First-principles data

1. Ba2 N3 P1 in Cmce: DFT-r2SCAN Ba 5p electron count per atom (filled states) 5.9, normalized first moment of the occupied Ba 5p projected density of states about the VBM -12.26 eV, P 3p electron count per atom (filled states) 1.4, normalized first moment of the occupied P 3p projected density of states about the VBM -5.67 eV, N 2p electron count per atom (filled states) 4.5, normalized first moment of the occupied N 2p projected density of states about the VBM -2.33 eV
2. Al1 Au2 Cd1 Li4 in P-4m2: DFT-r2SCAN Au 5d electron count per atom (filled states) 9.7, occupied Au 5d band center relative to the Fermi level -4.93 eV, Cd 4d electron count per atom (filled states) 10, occupied Cd 4d band center relative to the Fermi level -9.09 eV, Al 3p electron count per atom (filled states) 2.9, occupied Al 3p band center relative to the Fermi level -2.67 eV
3. Au1 Ge1 Rb1 Se3 in C2/m: r2SCAN+rVV10 Ge 4p electron count per atom (filled states) 2.3, Se 4p electron count per atom (filled states) 4.6, normalized first moment of the occupied Se 4p projected density of states about the VBM -2.42 eV
4. Ni1 Pt2 Sn1 in I4/mmm: DFT-r2SCAN Pt 5d electron count per atom (filled states) 9.1, occupied Pt 5d band center relative to the Fermi level -3.76 eV, Ni 3d electron count per atom (filled states) 8.9, occupied Ni 3d band center relative to the Fermi level -1.22 eV, Sn 5s electron count per atom (filled states) 1.4, occupied Sn 5s band center relative to the Fermi level -8.94 eV
5. Ca4Ag3F12 in Im-3: DFT-r2SCAN Ag 4d electron count per atom (filled states) 9.5, occupied Ag 4d band center relative to the Fermi level -2.01 eV, F 2p electron count per atom (filled states) 5.7, occupied F 2p band center relative to the Fermi level -3.70 eV
6. Fe1 Ga4 La1 in Pmma: DFT-r2SCAN La 5d electron count per atom (filled states) 2.3, occupied La 5d band center relative to the Fermi level -2.56 eV, La 4f electron count per atom (filled states) 0.2, occupied La 4f band center relative to the Fermi level -1.48 eV, Fe 3d electron count per atom (filled states) 6.9, occupied Fe 3d band center relative to the Fermi level -2.12 eV
7. Ag3 Cl10 K4 in I4/mmm: r2SCAN+rVV10 K 3p electron count per atom (filled states) 6.0, occupied K 3p band center relative to the Fermi level -12.59 eV, Ag 4d electron count per atom (filled states) 9.5, occupied Ag 4d band center relative to the Fermi level -3.70 eV, Cl 3p electron count per atom (filled states) 5.6, occupied Cl 3p band center relative to the Fermi level -2.42 eV
8. Cu1 S2 in R-3m: DFT-r2SCAN Cu 3d electron count per atom (filled states) 9.6, occupied Cu 3d band center relative to the Fermi level -2.79 eV, S 3p electron count per atom (filled states) 4.4, occupied S 3p band center relative to the Fermi level -4.51 eV
9. C11H12O3 in C2: r2SCAN+rVV10 C 2p electron count per atom (filled states) 2.7, normalized first moment of the occupied C 2p projected density of states about the VBM -5.21 eV, H 1s electron count per atom (filled states) 0.7, normalized first moment of the occupied H 1s projected density of states about the VBM -5.37 eV, O 2p electron count per atom (filled states) 4.4, normalized first moment of the occupied O 2p projected density of states about the VBM -4.00 eV
10. Au2 Ba3 Sn7 in Cmmm: DFT-r2SCAN Sn 5p electron count per atom (filled states) 2.9, occupied Sn 5p band center relative to the Fermi level -2.40 eV
11. C10H16Cl2N4O8 in P-1: r2SCAN+rVV10 C 2p electron count per atom (filled states) 2.8, normalized first moment of the occupied C 2p projected density of states about the VBM -4.63 eV, H 1s electron count per atom (filled states) 0.7, normalized first moment of the occupied H 1s projected density of states about the VBM -5.72 eV, O 2p electron count per atom (filled states) 4.7, normalized first moment of the occupied O 2p projected density of states about the VBM -3.05 eV
12. C40 TaSi2: DFT-r2SCAN Ta 5d electron count per atom (filled states) 4.4, occupied Ta 5d band center relative to the Fermi level -3.18 eV, Si 3p electron count per atom (filled states) 2.7, occupied Si 3p band center relative to the Fermi level -4.63 eV